formula	case	theory	remark	E_th (thermochemical, 0 K) [eV]
the gas-phase dissociative ionization e⁻ + ZnEt(NH2) → ZnEt⁺ + NH2 + 2 e⁻	-	B2GP-PLYP-D3(BJ)//ωB97X-D3(BJ)	not checked against measurements	10.47
gas-phase dissociative electron attachment e⁻ + BH2(NMe2) → BH(NMe2)⁻ + H	-	r2SCAN-D4//ωB97X-D3(BJ)	not checked against measurements	4.55
the gas-phase ion-pair formation e⁻ + GaMe3(NCMe) → GaMe2(NCMe)⁺ + CH3⁻ + e⁻	NCMe: acetonitrile	B2GP-PLYP-D3(BJ)//ωB97X-D3(BJ)	not checked against measurements	7.94
the gas-phase ion-pair formation e⁻ + BMe(OiPr) → B(OiPr)⁺ + CH3⁻ + e⁻	-	CCSD(T)//ωB97X-D3(BJ)	not checked against measurements	10.87
gas-phase ion-pair formation e⁻ + WO(NMe2) → W(NMe2)⁺ + O⁻ + e⁻	-	PBE0-D3(BJ)//ωB97X-D3(BJ)	not checked against measurements	12.14
gas-phase dissociative electron attachment e⁻ + Si(nPr)Cl → SiCl + nPr⁻	-	B2GP-PLYP-D3(BJ)//ωB97X-D3(BJ)	not checked against measurements	3.04
the gas-phase dissociative ionization e⁻ + ZnMe(OCH2CF3) → Zn(OCH2CF3) + CH3⁺ + 2 e⁻	-	PBE0-D3(BJ)//ωB97X-D3(BJ)	not checked against measurements	13.12
the gas-phase dissociative electron attachment e⁻ + GeH3Et → GeH2Et⁻ + H	-	r2SCAN-D4//ωB97X-D3(BJ)	not checked against measurements	2.07
I atom elimination from IrI2 upon gas-phase electron capture to leave the IrI⁻ anion	-	CCSD(T)//ωB97X-D3(BJ)	not checked against measurements; includes a large, rough spin-orbit shift; a ground state's spin is unsure	0.74
gas-phase DI channel e⁻ + SnFBr → 2e⁻ + SnBr⁺ + F	-	CCSD(T)//ωB97X-D3(BJ)	not checked against measurements	12.15
the gas-phase ion-pair formation e⁻ + P2H4 → PH2PH⁺ + H⁻ + e⁻	parent molecule: diphosphane	r2SCAN-D4//ωB97X-D3(BJ)	not checked against measurements	10.52
gas-phase DI channel e⁻ + CH2F2 → 2e⁻ + CHF2⁺ + H	-	B2GP-PLYP-D3(BJ)//ωB97X-D3(BJ)	this method's mean absolute error is over its lab check's limit	12.92
gas-phase dissociative ionization e⁻ + InMe(NHMe) → InMe⁺ + NHMe + 2 e⁻	-	CCSD(T)//ωB97X-D3(BJ)	not checked against measurements	8.73
the gas-phase dissociative ionization e⁻ + GaMe2(NH3) → GaMe2⁺ + NH3 + 2 e⁻	-	ωB97M-V//ωB97X-D3(BJ)	not checked against measurements	6.41
the gas-phase dissociative electron attachment e⁻ + SiMe3Br → SiMe2Br + CH3⁻	-	ωB97M-V//ωB97X-D3(BJ)	not checked against measurements	3.95
gas-phase dissociative ionization e⁻ + guan → (CH3)2CHNC(N(CH3)2)NC(CH3)2⁺ + H + 2 e⁻	parent molecule: the neutral radical of the N,N'-diisopropyl-2-dimethylamidoguanidinato ligand	B2GP-PLYP-D3(BJ)//ωB97X-D3(BJ)	not checked against measurements	8.14
loss of Cl⁻ from OsO2Cl on gas-phase electron attachment to leave neutral OsO2	-	ωB97M-V//ωB97X-D3(BJ)	not checked against measurements	0.50
gas-phase ion-pair process e⁻ + Sn(OH)3 → Sn(OH)2⁺ + OH⁻ + e⁻	-	PBE0-D3(BJ)//ωB97X-D3(BJ)	not checked against measurements	9.53
the gas-phase ion-pair formation e⁻ + HNEt2 → CH3CH2NHCH2⁺ + CH3⁻ + e⁻	parent molecule: diethylamine	r2SCAN-D4//ωB97X-D3(BJ)	not checked against measurements	9.09
gas-phase reaction e + MoO2Cl(NH2) → MoO2(NH2) + Cl⁺ + 2e	-	CCSD(T)//ωB97X-D3(BJ)	not checked against measurements; some of this molecule's thresholds have a large triples correction	17.17
gas-phase dissociative electron attachment e⁻ + SnCl2(NMe2) → SnCl(NMe2)⁻ + Cl	-	PBE0-D3(BJ)//ωB97X-D3(BJ)	not checked against measurements	1.42
reaction ZnCl(O2CH)(g) + e⁻ → Zn(O2CH)⁺(g) + Cl⁻(g) + e⁻	-	PBE0-D3(BJ)//ωB97X-D3(BJ)	not checked against measurements	9.13
gas-phase ion-pair formation e⁻ + BMe(NH2) → BMe⁺ + NH2⁻ + e⁻	-	PBE0-D3(BJ)//ωB97X-D3(BJ)	not checked against measurements	12.81
the gas-phase dissociative electron attachment e⁻ + RhCp(CO)(N2) → Rh(CO)(N2)⁻ + Cp	-	r2SCAN-D4//ωB97X-D3(BJ)	not checked against measurements	1.37